Task: estimate the DFT (r2SCAN) result for Hf-site Ti (Ti_Hf) in B₄HfY (space group P3̄m1, trigonal) (site fraction 1/9).
Answer: ΔE_sub 0.25 eV

Task: estimate the DFT-LDA result for vanadium-site Mo (Mo_V) in Ca₂Ir₃V (space group P6₃/mmc, hexagonal) (site fraction 1/6) (remark: doubtful: it includes the strain energy of another functional's geometry).
Answer: ΔE_sub 0.49 eV

Q: What does DFT (r2SCAN) give for Ti-site Ga (Ga_Ti) in dititanium carbide (space group I4₁/amd, tetragonal) (site fraction 1/16) (remark: doubtful: it includes the strain energy of another functional's geometry)?
A: The ΔE_sub is 2.11 eV.

Q: What does DFT-LDA give for Sn-site Ca (Ca_Sn) (site 2 of 2) in tin disulfide (space group R3̄m, rhombohedral) (site fraction 1/12) (remark: doubtful: it includes the strain energy of another functional's geometry)?
A: The ΔE_sub is -0.29 eV.